DFT results

K2NaInP2 (C2/c), Se substituting for P, 1 in 8
functional: DFT-HSE06
remark: doubtful: the moment doesn't fit the electron count, so bands are partly filled on this k-mesh
theoretical widest band gap in the vicinity of the Fermi level: 1.572 eV
theoretical E_gap (HOMO-LUMO): 0.000 eV
M_tot per cell: 0.750 μ_B
highest spin moment of any atom: 0.091 μ_B

ilmenite-type ZnTiO3 (R-3), Re substituting for Zn, 1 in 8
functional: LC-ωPBE
remark: doubtful
theoretical widest band gap in the vicinity of the Fermi level: 2.591 eV
expt.: undoped ZnTiO3 (R-3): band gap = 3.1 eV

PtMo2C (P-3m1, #164), sulfur substituting for carbon, substitution level 1/9
functional: WC
near-Fermi-level density of states (DOS, window half-width ≈ 0.4 eV): 0.762 states/eV per atom

FeScLa2O6 (P-1, #2), neutral lithium interstitial, relative to the pure elements, supercell of 30 atoms
functional: DFT-PBEsol
remark: not the ground state
E_f: 0.66 eV

ZnCd4Se2Te3 (C2, #5), antimony substituting for tellurium (site 3 of 3), substitution level 1/9
functional: DFT-r2SCAN
substitution energy: 1.75 eV

Rb2TeBr4I2 (I4/m, #87), neutral iodine vacancy defect, relative to the pure elements, supercell of 36 atoms
functional: r2SCAN+rVV10
E_f: 1.64 eV

PtCo7 (Fm-3m, #225)
functional: DFT-PBEsol
bulk modulus B: 232 GPa

Cu4Y4O4SeS3 (I4mm, #107)
functional: DFT-PBEsol
CBM effective mass: 0.30 m_e

CoFeAs (P31m, #157), manganese substituting for cobalt, substitution level 1/9
functional: EV93
near-Fermi-level density of states (DOS, window half-width ≈ 0.4 eV): 0.852 states/eV per atom
spin polarization near EF: -47.08 %
M_tot per cell: 23.92 μ_B
highest spin moment of any atom: 2.610 μ_B

CuSmSb2 (P4/nmm, #129)
functional: HISS
near-Fermi-level density of states (DOS, window half-width ≈ 0.2 eV): 0.398 states/eV per atom
spin polarization near EF: 22.96 %
highest spin moment of any atom: 5.792 μ_B

Sc3Si2 (P4/mbm, #127), neutral scandium vacancy defect (4-fold site), supercell size: 30 atoms
functional: DFT-r2SCAN
average outward breathing displacement of the defect's nearest neighbours: 0.104 Å
maximum host-atom displacement Δr_max: 0.112 Å

SnZnCu2SeSTe2 (Cm, #8)
functional: DFT-PBEsol
energy relative to the composition-weighted average of Cu2ZnSnSe2Te2 and Cu2ZnSnS2Te2 in their Fmm2 forms: -1.886 meV/atom

Pb3S2Se(010) surface (P21/m, #11), slab thickness = 6.3 Å
functional: DFT-PBEsol
surface energy: 0.52 J/m²

Al4CuNi2Ir (Pmm2, #25), neutral copper-on-iridium antisite (next to 8 Al, 3 Cu and 3 Ir), relative to the pure elements, supercell of 32 atoms
functional: r2SCAN+rVV10
E_f: 1.44 eV

LaInSe3 (P21/m, #11)
functional: SCAN
remark: doubtful: it includes the strain energy of another functional's geometry
enthalpy of formation: -1.40 eV per atom

Cu5Rh (R32, #155), neutral copper vacancy defect (next to 10 Cu and 2 Rh), supercell size: 24 atoms
functional: DFT-PBEsol
near-Fermi-level density of states (DOS, window half-width ≈ 0.4 eV): 0.568 states/eV per atom

MgLaZnIn (F-43m), (110) surface, 5.1 Å film
functional: DFT-r2SCAN
mean nearest-neighbor separation: 2.934 Å
film thickness t from the outermost nuclear positions: 3.157 Å
shortest nearest-neighbor distance: 2.808 Å

Nb2LiNaSe4(10-10) surface (P-3m1, #164), slab thickness = 9.1 Å
functional: DFT-HSE06
theoretical band gap Eg: 0.00 eV

CaBaF2(10-10) surface (R-3m, #166), slab thickness = 7.5 Å
functional: PBEsol+D3
remark: doubtful: it includes the strain energy of another functional's geometry
surface energy: 0.57 J/m²

Pu(010) surface (Fddd, #70), slab thickness = 6.9 Å
functional: DFT-PBEsol
surface energy: 2.43 J/m²

ZnPtCe(001) surface (Pnma, #62), slab thickness = 4.0 Å
functional: DFT-PBEsol
mean nearest-neighbor separation: 2.599 Å
film thickness t from the outermost nuclear positions: 3.600 Å
shortest nearest-neighbor distance: 2.472 Å

ZnSc2Mg (P4mm, #99)
functional: DFT-r2SCAN
volume: 21.1 Å³/atom

Ti6CSb2 (P-62m, #189), chlorine substituting for carbon, substitution level 1/6
functional: DFT (LDA)
remark: doubtful: it includes the strain energy of another functional's geometry
substitution energy: 0.17 eV

ZnTe (P6422, #181)
functional: GW (G0W0@r2SCAN)
theoretical widest band gap in the vicinity of the Fermi level: 1.500 eV
theoretical E_gap (HOMO-LUMO): 1.500 eV
expt.: ZnTe (cubic, F-43m): band gap = 2.26 eV (300 K)

NiPdLaGe2(100) surface (P4/nmm, #129), slab thickness = 8.4 Å
functional: optB86b-vdW
remark: doubtful: it includes the strain energy of another functional's geometry
surface energy: 1.39 J/m²

Co(111) surface (Fm-3m, #225), slab thickness = 10.0 Å
functional: PBEsol+SOC
electron work function: 5.18 eV
expt.: Co (fcc, Fm-3m): work function = 5 eV

Pd4RhSc5(101) surface (P4/mmm, #123), slab thickness = 12.8 Å
functional: DFT-HSE06
theoretical band gap Eg: 0.00 eV

ZnIr3V2 (P4/mmm, #123), gold substituting for zinc, substitution level 1/4
functional: MS0
near-Fermi-level density of states (DOS, window half-width ≈ 0.4 eV): 0.830 states/eV per atom

FeNb2O6 (C2/m)
functional: DFT-r2SCAN
highest spin moment of any atom: 3.464 μ_B
expt.: FeNb2O6 (Pbcn): ordered moment = 3.87 μB (for Fe, 4.2 K)

rutile-type IrO2, lithium substituting for iridium, substitution level 1/8
functional: DFT-PBEsol
near-Fermi-level density of states (DOS, window half-width ≈ 0.4 eV): 0.470 states/eV per atom

TiPdNiSn (F-43m), (110) surface, 6.6 Å film
functional: DFT-PBEsol
electron work function: 4.50 eV

CoAl11 (P-3m1)
functional: DFT-HSE06
near-Fermi-level density of states (DOS, window half-width ≈ 0.4 eV): 0.363 states/eV per atom
spin polarization near EF: -6.29 %
highest spin moment of any atom: 1.463 μ_B